1. MgIn2SnO6 (R3), carriers: holes: PBEsol, with HSE06's band energies relative contribution of acoustic modes to the resistivity of holes, to the nearest 5% 5 %, HSE06 valence-band density-of-states mass 8.45 m0
2. zinc-blende AlAs (F-43m): PBEsol, with HSE06's band energies relative contribution of acoustic modes to the resistivity of holes, to the nearest 5% 25 %, momentum relaxation time τm for holes 67 fs, mobility of holes along the most favourable axis, computed using full matrix elements 200 cm² V⁻¹ s⁻¹, absolute value of the Seebeck coefficient S at p = 10¹⁸ cm⁻³ (p-type, same model) 420 μV/K, HSE06 valence-band density-of-states mass 0.91 m0, hole weighted mobility μw (mobility × DOS mass^(3/2)) 180 cm² V⁻¹ s⁻¹